First-principles data

* (101)-oriented α-cristobalite SiO2 with a single-silanol surface concentration of 4.9 × 10¹⁴ cm⁻², surface O atom (bonded to Si, and to Ge of the adsorbate; 0.1 Å below the adsorbate-free surface's top heavy atom) beside the adsorbed product of the step Ge-O-H* + Hf(NMe2)4 → Ge-O-Hf(NMe2)3* + HNMe2 (earlier: GeCl4 binds at O-H and loses Cl as HCl, then H2O replaces the grafted group's Cl with OH, releasing HCl (three times)), surface coverage 0.61 nm⁻²: r2SCAN+rVV10 (remark: the product may have lower forms) oxygen–silicon bond length 1.60 Å, d(O–Ge_ads) 1.74 Å